DFT results

an O vacancy with added 2 H near the interface of monoclinic HfO2(001) on amorphous SiO2, 0.2 Å into the monoclinic HfO2 from interface 1 by hybrid DFT (HSE06) (remark: one site in one model; a nearby site is lower; a lower state of another sort isn't counted; includes a wider rearrangement of the stack; this method missed its lab check) → transition level above valence band of monoclinic HfO2 (+2/0) 3.56 eV